Calculations on Ta2ZnAl [Amm2] ((001) plane strained biaxially by +3%) with r²SCAN yield a DOS within ~0.2 eV of E_F of 0.431 states/eV per atom, an average v_F of 4.176 10⁵ m/s, a strain energy of 29.58 meV atom⁻¹ and an average in-plane normal stress (+ tensile, − compressive) of 9.410 GPa.

With r²SCAN, we obtain for PdAlO2 [P6_3/mmc] (keeping the PdGaO2 lattice) a DOS within ~0.2 eV of E_F of 0.126 states/eV per atom.

With SG4, we obtain for HfTiIr2Au2Ga2 [P-4m2] a DOS within ~0.2 eV of E_F of 0.504 states/eV per atom.

Calculations on Ti2S [P6_3/mmc] with GGA-PBEsol yield a DOS within ~0.2 eV of E_F of 0.706 states/eV per atom.

Calculations on ruthenium aluminide [Amm2] with GGA-PBEsol yield a DOS within ~0.2 eV of E_F of 0.729 states/eV per atom.

With HISS, we obtain for Sc4Ir2Pt [R-3m] a DOS within ~0.2 eV of E_F of 0.510 states/eV per atom.

Calculations on PdAg [Fd-3m] with r²SCAN (remark: doubtful) yield a DOS within ~0.2 eV of E_F of 0.457 states/eV per atom.

Calculations on PtTiGeSi [Pmn21] with vdW-DF-C09 yield a DOS within ~0.2 eV of E_F of 0.405 states/eV per atom.